First-principles data

DFT (PBEsol) gives Ca3La3Cd2 (No. 166) a crystallographic density Dx of 5.058 g/cm3, a nearest-neighbor distance averaged over all atoms of 3.492 Å, a unit-cell parameter a of 6.984 Å, a unit-cell parameter c of 17.76 Å and an average distance between Cd and its 12 nearest neighbours of 3.537 Å. DFT-LDA predicts that ScAl2InN4 (No. 47) has a crystallographic density Dx of 5.562 g/cm3, a nearest-neighbor distance averaged over all atoms of 2.135 Å, a unit-cell parameter a of 3.063 Å, a cell parameter along the b axis of 4.325 Å, a unit-cell parameter c of 6.078 Å and an average distance between Sc and its 6 nearest neighbours of 2.134 Å.